First-principles data

With LDA, we obtain for monoclinic CsSbF4 (space group C2) (remark: doubtful: it relaxed to a cell whose proportions differ from the given one's by over 8%) a hole mass (harmonic mean over directions) of 4.828 m_e.
With CHGNet 0.3.0 (machine-learned potential), we obtain for orthorhombic Ba2HfSTe2Se (space group Immm) (+1.6% biaxial strain in the (010) plane) an energy relative to the unstrained cell of 2.285 meV/atom and a mean in-plane stress, positive in tension of 0.649 GPa.
With r2SCAN, we obtain for LaY5As6 (space group C2/m) (+2% biaxial strain in the (010) plane, other dimensions held) a computed band gap of 0.00 eV.
With PBEsol, we obtain for monoclinic KInP2S7 (space group C2) (remark: doubtful) a hole mass (harmonic mean over directions) of 1.066 m_e.
With SevenNet-0 (machine-learned potential), we obtain for Ta4Ni (space group I4/m) (remark: doubtful: it relaxed to a cell whose proportions differ from the given one's by over 8%) a volume of 16.9 Å³ per atom.
With LDA (VWN), we obtain for Mg2Al2Se3Te2 (space group P-3m1) a computed band gap of 1.77 eV.
With HSE06, we obtain for monoclinic Sr2FeCuO4 (space group C2/m) (at 4.5 GPa) a computed band gap of 2.38 eV.
Calculations on β-HgS (space group F-43m) (+3.6% uniaxial strain along [110], other dimensions held) with AM05 yield an energy relative to the unstrained cell of 8.652 meV/atom and a uniaxial stress, positive in tension of 2.887 GPa.
Calculations on cubic Cu4I3Cl (space group P-43m) (-1.5% biaxial strain in the (001) plane) with r2SCAN yield a density of 5.568 g/cm³, a mean distance to the nearest neighbour of 2.461 Å and a strain normal to the (001) plane of 2.251 %.
Calculations on trigonal InMnGaBr6 (space group P312) with B3LYP yield a magnetic moment of 0.56 μB per atom.
Calculations on rhombohedral LuAlB2O6 (space group R-3) (+2.4% biaxial strain in the (0001) plane, other dimensions held) with HSE06 yield a computed band gap of 7.52 eV.
Calculations on Lu6WO12 (space group R-3) with r2SCAN (remark: doubtful) yield an electron effective mass of 4.67 electron masses.
With SCAN+rVV10, we obtain for rhombohedral YGaCO (space group R-3m) a volume of 13.6 Å³ per atom.
With HSE06, we obtain for tetragonal TaAsS (space group P4/nmm) a density of states within about 0.2 eV of the Fermi level of 0.457 states/eV per atom.
With PBEsol, we obtain for scheelite-type CaMoO4 (space group I4_1/a) (-2% biaxial strain in the (001) plane) a lowest optical phonon at the zone centre (negative if imaginary) of 94.47 cm⁻¹, a mean electronic relative permittivity of 4.144, a long-wavelength refractive index (mean over directions) of 2.036 and a birefringence (extraordinary less ordinary index) of 0.024. Measurements on unstrained CaMoO4 (powellite, I41/a) find a size of the birefringence of 0.011 (at 589 nm). Measurements on unstrained CaMoO4 (powellite, tetragonal, I41/a) find a refractive index of 1.974 (at 589 nm).
Calculations on tetragonal Zr3W2 (space group I4/mmm) (+1.6% uniaxial strain along [001], other dimensions held) with r2SCAN yield a density of states within about 0.2 eV of the Fermi level of 1.390 states/eV per atom, an energy relative to the unstrained cell of 2.121 meV/atom and a uniaxial stress, positive in tension of 2.073 GPa.